Simulation summary

At the harmonic transition-state theory on rev-vdW-DF2 level, the reaction cyclo[C(CHCH)CHCHCHCH]* → CHCHCHCHCCHCH* on Ni/Si-terminated NiSi(010) (axes b < a < c) (remark: this method missed its lab check on barriers) shows a log10 of the forward rate constant in s⁻¹ (200 °C) of 1.7, a log10 of the forward rate constant in s⁻¹ (300 °C) of 3.7, a log10 of the forward rate constant in s⁻¹ (400 °C) of 5.2 and a log10 of the backward rate constant in s⁻¹ (300 °C) of 4.2. At the G0W0@ωB97X-D3(BJ)//ωB97X-D3(BJ) level, gaseous TaCl4(OSiH3) (name: tetrachloro(siloxo)tantalum) (remark: not checked against measurements) shows a binding energy of occupied level 7 (counted from the highest, with levels of like energy grouped) of 13.2 eV, a binding energy of occupied level 8 (counted from the highest, with levels of like energy grouped) of 13.7 eV, a binding energy of occupied level 9 (counted from the highest, with levels of like energy grouped) of 13.7 eV, a binding energy of occupied level 10 (counted from the highest, with levels of like energy grouped) of 14.1 eV, a binding energy of occupied level 11 (counted from the highest, with levels of like energy grouped) of 14.5 eV and a binding energy of occupied level 12 (counted from the highest, with levels of like energy grouped) of 15.2 eV. At the r2SCAN meta-GGA level, a near-interface Ga dangling bond with three As back-bonds at HfO<sub>2</sub>/GaAs(110) (1.0 Å into the GaAs from interface 1, the upper (110) face of GaAs against HfO2, total charge +1, reaction: Ga-H + H in a bond of the channel → bare Ga + H2) (remark: one path at one site in one model; the bonds that change differ from those named; not checked against measurements) shows an energy of the initial state relative to the neutral dangling bond alone, H2 in the gas and a hole at the valence edge of GaAs of -0.45 eV, an energy of the transition state relative to the neutral dangling bond alone, H2 in the gas and a hole at the valence edge of GaAs of 0.04 eV and an energy of the final state relative to the neutral dangling bond alone, H2 in the gas and a hole at the valence edge of GaAs of -0.66 eV. At the r2SCAN meta-GGA level, a Ga atom (bonded to 4 O; 3.47 Å from the defect) at an O vacancy (charge 0; the missing O was bonded to 3 In; nearest metals In at 1.8 Å, In at 2.0 Å, In at 2.5 Å, Zn at 3.4 Å and Ga at 3.5 Å) in amorphous In-Ga-Zn oxide (In:Ga:Zn = 2:3:1) (remark: such values missed their lab check; a learned potential made the glass; the sign means little, as η is near 1) shows a quadrupole coupling C_Q of ⁷¹Ga of -18.3 MHz and a field-gradient asymmetry η of 0.94. At the r2SCAN molecular dynamics level, the recoil ejection of HfS from the surface of reconstructed, initially unterminated m-HfO<sub>2</sub>(001) with S substituting for O (0.9 per nm²) (outward-normal kick to the whole HfS group incl. shared ligands, 5 Hf-O and 2 S-Hf bonds to the surface, Hf 0.88 Å below the highest atom, 1.06 nm² cell, 0 K, one trajectory, 21.61 eV recoil, departing fragment = kicked atoms plus ligands that stayed on them, minus any that broke away) shows a rise of the departing fragment (at 13.28 fs) of 0.58 Å, a rise of the departing fragment (at 24.08 fs) of 1.02 Å, a rise of the departing fragment (at 37.79 fs) of 1.53 Å, a rise of the departing fragment (at 52.39 fs) of 2.03 Å, a rise of the departing fragment (at 68.07 fs) of 2.51 Å and a rise of the departing fragment (at 88.67 fs) of 3.02 Å. According to r2SCAN+rVV10, the reaction TiCl4 → TiCl3* + Cl* (dissociative adsorption) on bare Nb(110) (1.23 nm² cell) (remark: not checked against measurements; a more strongly bound state lies off this path) has an adsorption energy before reaction (negative if bound) of -4.46 eV. According to r2SCAN meta-GGA, Cl on O's site next to Ga on Zr's site in monoclinic ZrO2 (space group P21/c) (charge 0, on the O site with 3 Zr at 2.05 to 2.16 Å) (remark: such values missed their lab check) has an initial-state O 1s binding-energy shift from the perfect crystal (one atom 5.2 Å from the defect's centre) of 0.21 eV, an initial-state O 1s binding-energy shift from the perfect crystal (one atom 5.3 Å from the defect's centre) of -0.14 eV and an initial-state O 1s binding-energy shift from the perfect crystal (one atom 5.4 Å from the defect's centre) of 0.23 eV. According to LC-ωPBE-D3(BJ)/SMD//B3LYP-D4, the wet-etch step in which aqueous HF<sub>2</sub>⁻ and NH<sub>4</sub>⁺ together break the Si-O bond of the SiO<sub>2</sub> model Si(OSiH<sub>3</sub>)<sub>3</sub>-OSiH<sub>3</sub> (associative route in 1 M pre-associated etchant with 3 extra explicit solvent waters) (remark: this method missed its lab check; the change with temperature is unreliable) has a log10 of the Eyring rate per bond in s⁻¹ (80 °C, 1 mol/L of preassociated etchant) of 2.4. According to r2SCAN+rVV10, the etch step (*O)3SiCl + Cl2(g) → (*O)2SiCl2 + *OCl (Cl2 breaking the Si-O back bond) on SiO<sub>2</sub>(101) (α-cristobalite, 4.9 Cl/nm²) (simulation cell of 1.63 nm²) has a change in the cell's outward dipole (with the products adsorbed, from the surface before the step) of 0.01 e Å. According to optB88-vdW//rev-vdW-DF2, the reaction Hf(NH2)F* + H* → Hf(NH2)* + HF* on Hf/N-terminated HfN(100) (remark: the same calculation in rev-vdW-DF2 missed its lab check; freeing the products takes more than this barrier; the path's real top is probably higher; only an estimate, as no saddle converged; a reactant or product has no intact minimum) has an activation barrier from the separately adsorbed reactants of 3.19 eV. According to ωB97X-D3(BJ), the gas-phase protolysis RhCl2F + HF → RhClF2 + HCl has a reaction entropy at 298 K and 1 bar of -4.6 J/(mol K) and a zero-point contribution to the reaction enthalpy of -4.2 kJ/mol. At the r2SCAN+rVV10 level, tetragonal (P42/nmc) Hf0.5Zr0.5O2 with Ti on 12.5% of the cation sites (clamped to the polar phase's (111) plane at +2% biaxial strain, in its own lowest orientation, one quasi-random Hf14Zr14Ti4O64 cell) (remark: the tetragonal cell is distorted, and is tetragonal only on average) shows a mean Born effective charge of Ti of 5.27 e, a mean Born effective charge of Hf of 5.30 e, a mean Born effective charge of Zr of 5.38 e and a mean Born effective charge of O of -2.67 e.